First-principles data

Hf₆Co₅Cu (Immm); r²SCAN; Cu magnetic moment -0.08 μ_B
Ca₃Y₅Se₈ (R3̄m); r²SCAN; partial DOS of Ca 3d states at E_F per eV and Ca atom 0.23; partial DOS of Y 4d states at E_F per eV and Y atom 0.75; partial DOS of Se 4p states at E_F per eV and Se atom 0.054
C₁₂H₃₀IN₆NaO₆ (R3̄); r²SCAN+rVV10; incompressibility 16 GPa
CoNi₆Cu (P4/mmm); r²SCAN; shear modulus G 96.3 GPa; Young's modulus 251 GPa; Poisson's ratio 0.30; mass per unit volume 9.26 g/cm3; bulk modulus 212 GPa; Ranganathan–Ostoja-Starzewski anisotropy index 1.2
CaYCo4 (F-43m); r²SCAN; E_form 0.05 eV/atom
LiTl₃U₂S₆ (C2/m); r²SCAN+rVV10; mean Bader basin volume V_Bader of Li 4.2 Å³; mean Bader basin volume V_Bader of Tl 29.4 Å³; mean Bader basin volume V_Bader of U 19.5 Å³; mean Bader basin volume V_Bader of S 29.1 Å³
diamond (C); r²SCAN; energy above the convex hull 113 meV atom⁻¹; E_coh per atom 7.50 eV/atom; mass per unit volume 3.54 g/cm3; vs experiment: cohesive energy 7.4 eV per atom (diamond), density 3.52 g/cm³ (diamond, CVD)
Li₈ZrO₆ (R3̄); r²SCAN; effective mass of conduction electrons within the a–b plane 2.3 m_0; conduction-band effective mass along c 11 m_0
Na₃Pr(BO₃)₂ (P2₁/c); r²SCAN; shortest B–O bond length 1.36 Å; shortest Na–O bond length 2.24 Å; shortest Pr–O bond length 2.41 Å
Y₂Ni₂Se (R3̄m); r²SCAN (remark: metallic, and in good metals electrons carry most of the heat); B/G 2.53; longitudinal wave speed c_L 4.78 km/s; transverse acoustic velocity 2.43 km/s; mean sound velocity v_m 2.73 km/s; Debye characteristic temperature 298 K; minimum phonon thermal conductivity 0.72 W/m·K
BiPaMoO₆ (P3̄1c); r²SCAN; mean Bader basin volume V_Bader of Bi 18.5 Å³; mean Bader basin volume V_Bader of Pa 16.1 Å³; mean Bader basin volume V_Bader of Mo 10.5 Å³; mean Bader basin volume V_Bader of O 14.4 Å³
Ca₂MnScO₆ (P2₁/c); r²SCAN+U; computed band gap of the insulating spin channel 3.39 eV
La₂Pd₃Ge₃ (Pmmn); r²SCAN; CIE 1976 lightness 69; color coordinate a* 3; b* value 2; C*_ab 3
Ca2Rh4PtSb3 (P-4m2); r²SCAN; hyperbolic spectral bandwidth Δ(ħω) 0.00 eV; average imaginary part of the interband relative permittivity (800–2500 nm) 31
Ba2TeS (Pmmn); r²SCAN+rVV10; occupation n_3p per S atom 5.5; barycentre of the filled part of the S 3p band referenced to the valence band edge E_v -1.43 eV
WFe₃ (Immm); r²SCAN; EFG tensor eigenvalue V_zz for W -6.31 ×10²¹ V/m²; EFG asymmetry (W) 0.41
Hf₂VMn₃ (R3̄m); r²SCAN; unscreened free-carrier plasma energy ħω_p 2.65 eV; lowest bare plasma energy over all polarisations 2.57 eV; lowest plasmon energy ħω_pl 18.56 eV; absorptance averaged over the solar spectrum in the opaque limit 43 %; luminous transmittance of a 10 nm thick film 18 %; hyperbolic spectral bandwidth Δ(ħω) 0.00 eV
CeGdO₂Te (I4mm); r²SCAN; E_form -3.19 eV/atom
Li₂HgMnCl₆ (R3); r²SCAN+U; effective mass of conduction electrons within the a–b plane 0.76 m_0; conduction-band effective mass along c 0.70 m_0
LaAlSe₃ (C2/m); r²SCAN+rVV10; second-order elastic constant C44 32.5 GPa; second-order elastic constant C55 39.5 GPa; second-order elastic constant C66 22.3 GPa; second-order elastic constant C15 13.4 GPa; second-order elastic constant C25 3.4 GPa; second-order elastic constant C35 13.4 GPa
Cu₁₅Al₄Ge (P4/mmm); r²SCAN; occupation n_3d per Cu atom 9.7; E_F-referenced center of mass of the occupied Cu 3d partial DOS -3.54 eV; occupation n_3p per Al atom 2.7; E_F-referenced center of mass of the occupied Al 3p partial DOS -4.15 eV; occupation n_4s per Ge atom 1.6; E_F-referenced center of mass of the occupied Ge 4s partial DOS -9.20 eV
BaCaZnSe₃ (Cmcm); r²SCAN+rVV10 shifted to the HSE06 gap; refractive index n along [100] at λ = 589 nm 2.49; refractive index n along [010] at λ = 589 nm 2.47; refractive index for 589 nm light polarised parallel to the c-axis 2.48
Ca₂Ni₇GaP₃ (I4̄m2); r²SCAN; shortest Ni–P bond length 2.18 Å; shortest Ni–Ga bond length 2.46 Å; smallest nickel–nickel separation d_min 2.46 Å; shortest Ca–P bond length 2.88 Å
CaCrRhP2 (I-4m2); r²SCAN; shortest Cr–P bond length 2.38 Å; shortest Rh–P bond length 2.38 Å; shortest Ca–P bond length 3.07 Å
Ag₆In (R3̄); r²SCAN (remark: elastically unstable); second-order elastic constant C15 -20.7 GPa
Sr₃N (P6₃/mcm); r²SCAN+rVV10; mean Bader basin volume V_Bader of Sr 41.7 Å³; mean Bader basin volume V_Bader of N 22.8 Å³
Sr2RhP (R3m); r²SCAN+rVV10; hyperbolic spectral bandwidth Δ(ħω) 0.74 eV; average imaginary part of the interband relative permittivity (800–2500 nm) 20
Rb₃CeF₆ (P2₁/c); r²SCAN+U; Ce magnetic moment 0.93 μ_B
dipotassium rhodizonate (KC₃O₃); r²SCAN shifted to the HSE06 gap; refractive index n along [100] at λ = 589 nm 4.69; refractive index n along [010] at λ = 589 nm 1.67; refractive index for 589 nm light polarised parallel to the c-axis 2.47
EuPtIn4 (Cmcm); r²SCAN; DOS at E_F 0.39 per eV per atom
TaRu₃Si₂ (P4/mmm); r²SCAN; occupation n_5d per Ta atom 3.8; E_F-referenced center of mass of the occupied Ta 5d partial DOS -2.70 eV; occupation n_4d per Ru atom 7.5; E_F-referenced center of mass of the occupied Ru 4d partial DOS -3.03 eV; occupation n_3p per Si atom 2.6; E_F-referenced center of mass of the occupied Si 3p partial DOS -5.02 eV
CrNiRh₄Ga₂ (P4/mmm); r²SCAN; shortest Ni–Rh bond length 2.58 Å; shortest Rh–Ga bond length 2.58 Å; shortest Cr–Rh bond length 2.59 Å